With r2SCAN, we obtain for an O atom (bonded to 1 In and 2 Ga; 3.93 Å from the defect) at an O vacancy (charge +2; the missing O was bonded to 1 In and 2 Ga; nearest metals In at 1.9 Å, Ga at 2.2 Å, Ga at 2.7 Å, Ga at 3.4 Å and Ga at 3.5 Å) in In-Ga-Zn oxide (amorphous, 3:2:1 metal atomic ratio) (remark: not checked against measurements; a learned potential made the glass; includes a lasting rearrangement of the glass; without the cell's charged background, about 0.2 eV higher per unit of positive charge; with the core hole its sign may differ) an initial-state O 1s binding-energy shift (relative to its element's mean in the defect-free film) of -0.65 eV and an initial-state O 1s binding-energy shift (relative to the same atom without the defect) of -0.62 eV.
With transition-state theory on r2SCAN+rVV10, we obtain for the reaction AsH2C(CH3)3(g) + Cl* → AsHC(CH3)3* + HCl(g) (exchange with a surface group; the molecule's H atom bonds to the surface group's Cl atom, and the rest of the molecule stays on the surface) at a surface Ga atom at the trench's edge on otherwise pristine GaAs(001)-(2×4)β2 (with an H-terminated As neighbour, 2.55 nm² supercell) (remark: not checked against measurements; a higher saddle may lie on the way; a lower path may exist; the barrier may be largely the molecule's release from another site) a log10 of the rate constant of crossing the barrier in s⁻¹ (from the adsorbed state, 400 °C) of -3.3, a log10 of the rate constant of crossing the barrier in s⁻¹ (from the adsorbed state, 550 °C) of -0.4 and a log10 of the rate constant of crossing the barrier in s⁻¹ (from the adsorbed state, 700 °C) of 1.7.
With r2SCAN on HSE06 geometries, we obtain for C on O's site next to Sn on Hf's site in monoclinic HfO2 (P21/c) (charge -1, spin 1/2, on the O site with 4 Hf at a mean 2.20 Å, about C1 symmetry) (remark: this charge is never the stable one) a net spin on all the C atoms of 0.72 electrons, a net spin on all the Hf atoms of 0.11 electrons, a net spin on all the O atoms of 0.18 electrons and a net spin on all the Sn atoms of -0.01 electrons.
With HSE06, we obtain for the fluorine–aluminum complex (FO–AlSi) in zircon (ZrSiO$_{4}$) (charge -1, spin 1/2, about Cs symmetry, nucleus: Si with 4 O at 1.61 to 1.63 Å, 3.67 Å from the atom with the most spin, mean of 2 alike) a net spin on the atom (in its Voronoi cell) of 0.005 electrons, a net p spin on the atom (in its PAW sphere) of 0.002 electrons and a net d spin on the atom (in its PAW sphere) of 0.002 electrons.
With r2SCAN+rVV10, we obtain for Ga and Gd co-doped wurtzite AlN (4.17% and 4.17% of cation sites, respectively) (zero stress, single Al$_{44}$Ga$_{2}$Gd$_{2}$N$_{48}$ SQS, homogeneous polarization switching via the nonpolar h-BN-like phase) (remark: not checked against measurements) a switching barrier of 246.9 meV per formula unit and an energy of the reversed state relative to the start, with the dopants left in place of 0.9 meV per formula unit.
Calculations on the fluorine–magnesium complex (F$_{\mathrm{i}}$–Mg$_{\mathrm{Si}}$) in 4H-silicon carbide (4H polytype, charge 0, spin 1/2, on the quasi-cubic site of Si, about Cs symmetry, nucleus: Si with 4 C at 1.85 to 1.90 Å, 1.85 Å from the atom with the most spin, mean of 2 alike) with PBEsol on HSE06 geometries yield a net spin on the atom (in its Voronoi cell) of 0.004 electrons.
Calculations on a Si atom (bonded to 3 Si at 2.34 to 2.38 Å and 1 Sb at 2.62 Å; bonded to the added Sb; 1.0 Å into the Si from the interface) at a Si dangling bond (backed by two O and one Si) with Sb in place of the Si (charge 0; 1.7 Å into the amorphous SiO2 from the interface) in a stack of SiO2 on Si(110) with HSE06 ΔSCF (remark: atoms' shifts narrowly missed their lab check; one small model of the interface; the frozen core made Si's shifts 12% too large in test molecules) yield a core-level Si 2p binding-energy shift (relative to the same atom without the defect) of -0.01 eV.
Calculations on the (11-20) surface of Bi (R-3m) (A7 structure, 15.9 Å slab, with a stepped cut in a cell of 7.85 × 8.69 Å at 108°, for the Bi atom 0.14 Å below the outermost atom) with r2SCAN (remark: may depend on the slab's thickness) yield a Bader charge of 0.00 e and a shortest Bi-Bi distance of 3.038 Å.
With r2SCAN, we obtain for a Zn atom (bonded to 4 O; 3.97 Å from the defect) at an O vacancy (charge 0; the missing O was bonded to 4 Zn; nearest metals Zn at 1.7 Å, Zn at 1.7 Å, Zn at 1.8 Å, Zn at 2.4 Å and Zn at 3.2 Å) in non-crystalline In-Zn oxide of metal composition In:Zn = 1:5 (remark: not checked against measurements; a learned potential made the glass; with the core hole its sign may differ) an initial-state Zn 1s binding-energy shift (relative to its element's mean in the defect-free film) of -0.10 eV and an initial-state Zn 1s binding-energy shift (relative to the same atom without the defect) of -0.07 eV.
Calculations on a C atom (bonded to N and 3 C; C-N 1.49 Å, C-C 1.53 Å) of intact adsorbed SiH2(NHtBu)2 on NiSi(010) (clean surface, Pnma indexing, b = shortest axis) (coverage = 0.44/nm2) with RPBE ΔSCF on r2SCAN+rVV10 geometries (remark: its lab check passed, but had no case like this; the thin slab distorts; the surface is metastable, as it has a lower form) yield a core-level C 1s binding energy (from the Fermi level, calibrated to one measured line) of 286.51 eV.
With DLPNO-CCSD(T)/CBS//B3LYP-D4 plus ωB97M-V/SMD solvation, we obtain for the oxidation of the Si-Si bond in the silicon cluster model SiH(SiH$_{3}$)(OH)-SiH$_{3}$ by aqueous H$_{2}$O$_{2}$/HF (3 extra explicit H2O, preassociated etchant at 1 mol/L, concerted oxidation) (remark: this method missed its lab check) a Gibbs energy of the reactant complex relative to the separated reactants (25 °C) of 21.6 kJ/mol, a Gibbs energy of the transition state relative to the separated reactants (2 Si-O bonds form, Si-Si breaks, O-O breaks and 3 H transfers, 25 °C) of 98.4 kJ/mol and a Gibbs energy of the product complex relative to the separated reactants (25 °C) of -518.0 kJ/mol.
Calculations on Mg and Hf co-doped wurtzite AlN (16.7% and 16.7% of cation sites, respectively) ((0001) layer, 0% biaxial strain, one quasi-random Al$_{32}$Mg$_{8}$Hf$_{8}$N$_{48}$ structure, lowest polarization-inversion path found with no constraint on the path, 48 formula units) with HSE06 on r2SCAN+rVV10 geometries (remark: not checked against measurements) yield a switching barrier of 61.0 meV per formula unit.
With r2SCAN, we obtain for an O atom (bonded to 1 Ga and 2 Zn; 3.27 Å from the defect) at an O vacancy (charge 0; the missing O was bonded to 3 Ga; nearest metals Ga at 1.5 Å, Ga at 1.9 Å, Ga at 2.2 Å, Ga at 3.1 Å and Zn at 3.4 Å) in non-crystalline Ga-Zn oxide of metal composition Ga:Zn = 2:1 (remark: not checked against measurements; a learned potential made the glass; includes a lasting rearrangement of the glass; with the core hole its sign may differ) an initial-state O 1s binding-energy shift (relative to its element's mean in the defect-free film) of -0.16 eV and an initial-state O 1s binding-energy shift (relative to the same atom without the defect) of 0.23 eV.
With rev-vdW-DF2, we obtain for bond cleavage in H$_{2}$O$_{2}$* yielding OOH* and H* on the (110) facet of Mo after preadsorption of 2.3 C5H4Et per nm² (periodic surface cell of 1.75 square nanometres) (remark: this method missed its lab check on clean surfaces' barriers; only an estimate, as no saddle converged; the clean surface's cell may differ in width; the clean surface's value is doubtful; the top lies below the separated reactants or products) an energy of the transition state less that on the clean surface, both relative to the gas of 0.22 eV.
Calculations on gaseous Si(OMe)2(OtBu) (name: (tert-butoxo)dimethoxosilicon) with binary-encounter-Bethe (BEB) theory on G0W0 levels//ωB97X-D3(BJ) (remark: not checked against measurements) yield a total electron-impact ionization cross section at 50 eV of 24.0 Å², a total electron-impact ionization cross section at 70 eV of 25.8 Å², a total electron-impact ionization cross section at 100 eV of 25.4 Å², a total electron-impact ionization cross section at 200 eV of 20.5 Å², a total electron-impact ionization cross section at 500 eV of 12.2 Å² and a total electron-impact ionization cross section at 1000 eV of 7.40 Å².
Calculations on the association complex formed by ZrH$_{3}$Cl and SiH$_{4}$ in the gas phase before they exchange ligands to yield ZrH$_{4}$ and SiH$_{3}$Cl (S = 0) with ωB97X-D3(BJ) yield a Si-Cl distance (bond that the reaction forms) of 4.86 Å and a Si-Cl Mayer bond order (bond that the reaction forms) of 0.00.
With r2SCAN, we obtain for N on Ge's site with added H near the interface of pseudomorphic Si0.5Ge0.5 on Si(001) (3.1 Å deep in Si$_{0.5}$Ge$_{0.5}$, measured from interface 1) (remark: one site in one model; the passivant doesn't stay bonded at the defect; this method missed its lab check) a Ge-H bond length (charge state 0) of 1.516 Å, a harmonic Ge-H stretch wavenumber (charge state 0) of 2160 cm-1, an anharmonic Ge-H stretch wavenumber (charge state 0) of 2060 cm-1, a harmonic Ge-D stretch wavenumber (charge state 0) of 1538 cm-1 and an anharmonic Ge-D stretch wavenumber (charge state 0) of 1488 cm-1.
With ωB97M-V//ωB97X-D3(BJ), we obtain for the gas-phase protolysis WH(CH3O)Cp2 + CH3OH → W(CH3O)2Cp2 + H2 (remark: this method missed its lab check on activation energies) an activation enthalpy at 298 K (from separated reactants, singlet path) of 207.2 kJ/mol.
Calculations on the gas-phase ligand exchange RhH(CO)4 + In(CH3)3 → Rh(CH3)(CO)4 + InH(CH3)2 with ωB97M-V//ωB97X-D3(BJ) (remark: not checked against measurements; a far lower saddle may exist) yield an activation enthalpy at 298 K (from separated reactants, singlet path) of 163.3 kJ/mol.
Calculations on cleavage through a sheet of interstitial B in the (111) plane of Rh (Fm-3m) (4.0 B per nm² or 1 per 4 primitive cells of the plane, neutral cell, cut between atomic planes 2.19 Å apart) with PBEsol on rescaled r2SCAN geometries (remark: not checked against measurements; may be of another magnetic state) yield a change in the rigid work of separation per B atom (from the pure crystal's) of 0.07 eV, a peak traction (in rigid separation, estimated at r2SCAN's peak opening) of 36.8 GPa and a relative change in the peak traction (from the pure crystal's, estimated at r2SCAN's peak opening) of -2.8 %.
Calculations on a Ga atom (neighbours O at 1.90, 1.91, 1.92, 1.94 and 2.16 Å; nearest metal Zn at 2.75 Å; 4.41 Å from the defect) at an O vacancy (charge +1; the missing O was bonded to 1 Ga and 3 Zn; nearest metals Ga at 1.7 Å, Zn at 2.0 Å, Zn at 2.6 Å, Zn at 2.8 Å and Ga at 3.2 Å) in non-crystalline Ga-Zn oxide of metal composition Ga:Zn = 1:5 with HSE06 on r2SCAN geometries (remark: not checked against measurements; a learned potential made the glass; this method's Ga and In couplings were 30 to 70% too small in two measured radicals; the isotropic part lacks core polarization; this form is never the stable one in HSE06) yield an isotropic ⁶⁹Ga hyperfine coupling of 24.6 MHz, a principal ⁶⁹Ga hyperfine value (smallest in size) of 22.7 MHz, a principal ⁶⁹Ga hyperfine value (middle in size) of 22.9 MHz and a principal ⁶⁹Ga hyperfine value (largest in size) of 28.3 MHz.
With r2SCAN+rVV10//rev-vdW-DF2, we obtain for the reaction Ir(CH2CHCHCH2)Cp(g) + 31/10 N2H4(g) → Ir(s) + 31/5 HCN(g) + 3 H2(g) + 14/5 CH4(g) (remark: this method missed its lab check, putting depositions too far uphill) an electronic reaction energy of 3.23 eV, a reaction free energy with each gas at 1 bar (200 °C) of -3.66 eV, a reaction free energy with each gas at 1 bar (300 °C) of -4.83 eV and a reaction free energy with each gas at 1 bar (400 °C) of -6.00 eV.
With PBEsol, we obtain for silver-doped Hf$_{0.5}$Zr$_{0.5}$O$_{2}$ in the polar Pca2_1 phase, Ag on 6.25% of cation sites with compensating V_O on 4.69% of O sites (unstressed, one Hf$_{15}$Zr$_{15}$Ag$_{2}$O$_{61}$ SQS, uniform polarization inversion, SA-type oxygen displacement across the cation planes, Pbcm structure on the path) (remark: the same calculation in r2SCAN+rVV10 missed its lab check; real films switch at far lower fields) an intrinsic coercive field from the path's steepest slope (forward) of 21.9 MV/cm and an intrinsic coercive field from the path's steepest slope (backward) of 17.3 MV/cm.
Calculations on a hydroxyl's O at an O vacancy holding two H (charge +2) in In-Ga-Zn oxide (amorphous, 2:1:1 metal atomic ratio) with r2SCAN ΔSCF (remark: a learned potential made the glass; without the cell's charged background, about 0.2 eV higher per unit of positive charge; some sites include a lasting rearrangement of the glass) yield a core-level O 1s binding-energy shift (relative to its element's mean in the defect-free film, mean over 8 sites) of 1.68 eV, a core-level O 1s binding-energy shift (relative to its element's mean in the defect-free film, lowest of 8 sites) of 1.20 eV and a core-level O 1s binding-energy shift (relative to its element's mean in the defect-free film, highest of 8 sites) of 2.13 eV.